Computed values

crystal, space group, case, theory, result
hexagonal carborundum (SiC), P63mc, -0.5% biaxial strain parallel to (0001), Tersoff (force field), "energy relative to the unstrained structure 0.968 meV/atom; average in-plane normal stress (+ tensile, − compressive) -3.022 GPa"
SnSi4C5, R3m, -2.4% uniaxial strain along [1-100], DFT-PBEsol, energy relative to the unstrained structure 8.170 meV/atom; uniaxial stress (tension positive) -9.512 GPa
cubic trizinc diphosphide (Zn3P2), Ia-3, +2% biaxial strain parallel to (001), PET-MAD-S 1.6+D3(BJ) (machine-learned potential), "energy relative to the unstrained structure 4.748 meV/atom; average in-plane normal stress (+ tensile, − compressive) 2.129 GPa"
WMo2Si6, C222, -2% uniaxial strain along [100], DFT-PBEsol, energy relative to the unstrained structure 6.861 meV/atom; uniaxial stress (tension positive) -8.449 GPa